Simulation summary

When Ni adatom at a close-packed Ag(100) step is calculated with transition-state theory on r2SCAN+rVV10 (remark: this method missed its lab check on barriers; the adatom is metastable, as it's lower once it enters or rearranges the surface; functionals disagree on its spin), the rate per path of hopping on the terrace (25 °C) is 7.4 s⁻¹, the rate per path of hopping on the terrace (100 °C) is 1700 s⁻¹, the rate per path of hopping on the terrace (250 °C) is 830000 s⁻¹ and the rate per path of hopping on the terrace (400 °C) is 2.6e+07 s⁻¹.
When Ni adatom at a close-packed Ta(110) step is calculated with transition-state theory on r2SCAN+rVV10 with PBEsol's prefactor (remark: this method missed its lab check on barriers; the program warned about an electronic state; the slab's magnetism may be an artefact), the rate per path of hopping on the terrace (25 °C) is 3500 s⁻¹, the rate per path of hopping on the terrace (100 °C) is 190000 s⁻¹, the rate per path of hopping on the terrace (250 °C) is 1.9e+07 s⁻¹ and the rate per path of hopping on the terrace (400 °C) is 2.4e+08 s⁻¹.
We ran transition-state theory on RPBE with PBEsol's prefactor on an isolated Zr adatom at the B-type step (triangular microfacet) on Pt(111) (remark: the same calculation in r2SCAN+rVV10 missed its lab check on barriers; the adatom is metastable, as it's lower once it enters or rearranges the surface) and found that its rate per path of hopping on the terrace (25 °C) is 4.7e+09 s⁻¹, its rate per path of hopping on the terrace (100 °C) is 1.7e+10 s⁻¹ and its rate per path of hopping on the terrace (250 °C) is 7.2e+10 s⁻¹.
When the Pd monomer at an A step (square microfacet) on Hf(0001) is calculated with transition-state theory on PBEsol (remark: the same calculation in r2SCAN+rVV10 missed its lab check on barriers), the rate per path of hopping on the terrace (25 °C) is 1e+07 s⁻¹, the rate per path of hopping on the terrace (100 °C) is 1.2e+08 s⁻¹, the rate per path of hopping on the terrace (250 °C) is 2.1e+09 s⁻¹ and the rate per path of hopping on the terrace (400 °C) is 1e+10 s⁻¹.
We ran transition-state theory on PBEsol with r2SCAN+rVV10's prefactor on a single Ag adatom at an A step (with a square microfacet) of Re(0001) (remark: the same calculation in r2SCAN+rVV10 missed its lab check on barriers; only a scale, as the barrier is under 3 kT) and found that its rate per path of hopping on the terrace (250 °C) is 9.9e+10 s⁻¹ and its rate per path of hopping on the terrace (400 °C) is 1.8e+11 s⁻¹.
When W adatom at a close-packed V(110) step is calculated with transition-state theory on r2SCAN+rVV10 with PBEsol's prefactor (remark: this method missed its lab check on barriers; the adatom is metastable, as it's lower once it enters or rearranges the surface), the rate per path of hopping on the terrace (25 °C) is 1.1e+07 s⁻¹, the rate per path of hopping on the terrace (100 °C) is 1.2e+08 s⁻¹, the rate per path of hopping on the terrace (250 °C) is 1.8e+09 s⁻¹ and the rate per path of hopping on the terrace (400 °C) is 8.2e+09 s⁻¹.
When Ir adatom at a close-packed W(110) step is calculated with transition-state theory on r2SCAN+rVV10 (remark: this method missed its lab check on barriers; the slab's magnetism may be an artefact), the rate per path of hopping on the terrace (25 °C) is 8.5e-06 s⁻¹, the rate per path of hopping on the terrace (100 °C) is 0.023 s⁻¹ and the rate per path of hopping on the terrace (250 °C) is 180 s⁻¹.
When an isolated Ta adatom at the B-type step (triangular microfacet) on Ru(0001) is calculated with transition-state theory on RPBE with PBEsol's prefactor (remark: the same calculation in r2SCAN+rVV10 missed its lab check on barriers), the rate per path of hopping on the terrace (25 °C) is 14000 s⁻¹, the rate per path of hopping on the terrace (100 °C) is 620000 s⁻¹, the rate per path of hopping on the terrace (250 °C) is 4.6e+07 s⁻¹ and the rate per path of hopping on the terrace (400 °C) is 5e+08 s⁻¹.
We ran transition-state theory on PBEsol on an isolated Rh adatom at the B-type step (triangular microfacet) on Pd(111) (remark: the same calculation in r2SCAN+rVV10 missed its lab check on barriers; the adatom is metastable, as it's lower once it enters or rearranges the surface; only a scale, as the barrier is under 3 kT) and found that its rate per path of hopping on the terrace (100 °C) is 1.2e+11 s⁻¹, its rate per path of hopping on the terrace (250 °C) is 2.8e+11 s⁻¹ and its rate per path of hopping on the terrace (400 °C) is 4.4e+11 s⁻¹.
When an isolated Sb adatom at the B-type step (triangular microfacet) on Ir(111) is calculated with transition-state theory on RPBE with r2SCAN+rVV10's prefactor (remark: the same calculation in r2SCAN+rVV10 missed its lab check on barriers), the rate per path of hopping on the terrace (25 °C) is 1.9e+07 s⁻¹, the rate per path of hopping on the terrace (100 °C) is 2e+08 s⁻¹, the rate per path of hopping on the terrace (250 °C) is 2.9e+09 s⁻¹ and the rate per path of hopping on the terrace (400 °C) is 1.3e+10 s⁻¹.
We ran transition-state theory on r2SCAN+rVV10 with PBEsol's prefactor on Ta adatom at a close-packed Nb(110) step (remark: this method missed its lab check on barriers; the program warned about an electronic state; the slab's magnetism may be an artefact) and found that its rate per path of hopping on the terrace (25 °C) is 1.3e+06 s⁻¹, its rate per path of hopping on the terrace (100 °C) is 2e+07 s⁻¹, its rate per path of hopping on the terrace (250 °C) is 4.7e+08 s⁻¹ and its rate per path of hopping on the terrace (400 °C) is 2.7e+09 s⁻¹.
When a single W adatom at a B step (with a triangular microfacet) of Os(0001) is calculated with transition-state theory on RPBE with r2SCAN+rVV10's prefactor (remark: the same calculation in r2SCAN+rVV10 missed its lab check on barriers), the rate per path of hopping on the terrace (25 °C) is 1.4 s⁻¹, the rate per path of hopping on the terrace (100 °C) is 410 s⁻¹, the rate per path of hopping on the terrace (250 °C) is 260000 s⁻¹ and the rate per path of hopping on the terrace (400 °C) is 9.5e+06 s⁻¹.
When the Al monomer at an A step (square microfacet) on Ni(111) is calculated with transition-state theory on r2SCAN+rVV10 with RPBE's prefactor (remark: this method missed its lab check on barriers; only a scale, as the barrier is under 3 kT), the rate per path of hopping on the terrace (25 °C) is 2.2e+11 s⁻¹, the rate per path of hopping on the terrace (100 °C) is 3.7e+11 s⁻¹, the rate per path of hopping on the terrace (250 °C) is 6.7e+11 s⁻¹ and the rate per path of hopping on the terrace (400 °C) is 9.2e+11 s⁻¹.
When an isolated Ni adatom at the B-type step (triangular microfacet) on Au(111) is calculated with transition-state theory on PBEsol with r2SCAN+rVV10's prefactor (remark: the same calculation in r2SCAN+rVV10 missed its lab check on barriers; the adatom is metastable, as it's lower once it enters or rearranges the surface), the rate per path of hopping on the terrace (25 °C) is 1.1e+10 s⁻¹ and the rate per path of hopping on the terrace (100 °C) is 3e+10 s⁻¹.